## SnGeSi2 (No. 122)
r2SCAN results
density: 4.26 g/cm³
energy above competing phases: 100 meV/atom
cohesive energy: 4.01 eV/atom

## TiCuGdLaO6 (No. 11)
r2SCAN+U results
density: 6.90 g/cm³
energy above competing phases: 19 meV/atom

## PbSr2 (No. 12)
r2SCAN results
density: 5.55 g/cm³
energy above competing phases: 37 meV/atom
cohesive energy: 2.82 eV/atom
states at Fermi level: 0.03 per eV per atom

## Sn2MgSb3 (No. 71)
r2SCAN results
density: 6.20 g/cm³
energy above competing phases: 112 meV/atom
cohesive energy: 2.69 eV/atom
states at Fermi level: 0.56 per eV per atom

## wurtzite zinc(II) sulfide (No. 186)
r2SCAN results
density: 4.13 g/cm³
energy above competing phases: -598 meV/atom
cohesive energy: 3.18 eV/atom
measured: density = 4.09 g/cm³ (wurtzite 2H, X-ray density); ZnS (phase not stated): cohesive energy = 3.18 eV per atom (printed per chemical bond, four bonds per atom pair)

## Tl6CaBa (No. 123)
r2SCAN results
density: 9.57 g/cm³
energy above competing phases: 47 meV/atom
cohesive energy: 2.37 eV/atom
states at Fermi level: 0.61 per eV per atom

## IrRu2ReSi6 (No. 60)
r2SCAN results
density: 8.86 g/cm³
energy above competing phases: 89 meV/atom
cohesive energy: 6.03 eV/atom

## NiHoC2 (No. 38)
r2SCAN results
density: 8.68 g/cm³
energy above competing phases: -72 meV/atom
states at Fermi level: 0.25 per eV per atom

## TiNb2 (P-3m1)
r2SCAN+D4 results
density: 7.35 g/cm³
energy above competing phases: 15 meV/atom
states at Fermi level: 1.37 per eV per atom

## TlGaO2 (I-42d)
r2SCAN+rVV10 results
density: 8.06 g/cm³
cohesive energy: 4.31 eV/atom

## Ga2NaKSb8 (No. 31)
r2SCAN+rVV10 results
density: 5.19 g/cm³
energy above competing phases: 5 meV/atom
cohesive energy: 2.80 eV/atom

## Bi8SiF6 (No. 1)
r2SCAN results
density: 7.88 g/cm³
energy above competing phases: 63 meV/atom
cohesive energy: 3.41 eV/atom

## A15 trivanadium silicide (No. 223)
r2SCAN results
density: 5.87 g/cm³
energy above competing phases: -38 meV/atom
cohesive energy: 5.16 eV/atom
states at Fermi level: 1.21 per eV per atom
measured: density = 5.7 g/cm³ (A15)

## KAu2In3 (P6/mmm)
PBEsol results
density: 8.63 g/cm³
energy above competing phases: 78 meV/atom
states at Fermi level: 0.44 per eV per atom

## Sn3NiCo8Ti8Li3Sb5 (No. 160)
r2SCAN+rVV10 results
density: 7.52 g/cm³
cohesive energy: 4.53 eV/atom

## tricopper silicide (No. 59)
r2SCAN results
density: 7.81 g/cm³
cohesive energy: 4.15 eV/atom
states at Fermi level: 0.244 per eV per atom

## Ta8O (I4/mmm)
r2SCAN results
density: 16.11 g/cm³
energy above competing phases: 17 meV/atom
cohesive energy: 7.86 eV/atom
states at Fermi level: 0.67 per eV per atom

## spinel NiLi2Ge3O8
r2SCAN+U results
density: 5.06 g/cm³
energy above competing phases: -26 meV/atom

## HgAu2SnSe4 (I-4)
r2SCAN+rVV10 results
density: 7.80 g/cm³
energy above competing phases: 129 meV/atom
cohesive energy: 2.92 eV/atom
states at Fermi level: 0.02 per eV per atom

## Sn5Pt4Sc (No. 187)
PBEsol results
density: 11.13 g/cm³
energy above competing phases: 35 meV/atom
states at Fermi level: 0.46 per eV per atom

## AlSiCN (No. 26)
r2SCAN results
density: 3.24 g/cm³
energy above competing phases: 20 meV/atom
cohesive energy: 6.11 eV/atom

## BiCu2O6As (No. 62)
r2SCAN+U results
density: 6.64 g/cm³
energy above competing phases: 19 meV/atom

## Li5US5 (C2/m)
r2SCAN results
density: 3.26 g/cm³
energy above competing phases: 29 meV/atom
cohesive energy: 4.10 eV/atom

## tetragonal Ba2YCu3O6 (P4/mmm)
r2SCAN+U results
density: 6.12 g/cm³
energy above competing phases: -10 meV/atom
measured: density = 6.19 g/cm³ (tetragonal oxygen-defect perovskite, single crystal, X-ray density from cell, single-crystal X-ray diffraction)

## wurtzite indium(III) arsenide (No. 186)
r2SCAN+rVV10 results
density: 5.60 g/cm³
energy above competing phases: 7 meV/atom
cohesive energy: 3.21 eV/atom
measured: InAs (F-43m): cohesive energy = 3.13 eV per atom (atomisation enthalpy); InAs (sphalerite, F-43m): density = 5.66 g/cm³

## TiNiBa2O5 (No. 123)
r2SCAN+rVV10 results
density: 6.37 g/cm³
energy above competing phases: 46 meV/atom
cohesive energy: 6.00 eV/atom

## CsCl-type CoSc
r2SCAN results
density: 5.58 g/cm³
cohesive energy: 4.67 eV/atom
states at Fermi level: 0.285 per eV per atom

## Y2CS (No. 166)
r2SCAN results
density: 4.83 g/cm³
energy above competing phases: -44 meV/atom
cohesive energy: 6.24 eV/atom

## HgBe4TeSe3 (P3m1)
r2SCAN results
density: 5.58 g/cm³
energy above competing phases: 67 meV/atom
cohesive energy: 3.50 eV/atom
states at Fermi level: 0.07 per eV per atom

## β-hafnium oxyphosphate
r2SCAN results
density: 5.52 g/cm³
energy above competing phases: 6 meV/atom
cohesive energy: 6.58 eV/atom

## AlCo2Ge2 (No. 164)
r2SCAN+rVV10 results
density: 7.39 g/cm³
energy above competing phases: 49 meV/atom
cohesive energy: 4.59 eV/atom
states at Fermi level: 0.30 per eV per atom

## MoAsTe2 (No. 164)
r2SCAN+rVV10 results
density: 6.91 g/cm³
energy above competing phases: 1 meV/atom
cohesive energy: 3.75 eV/atom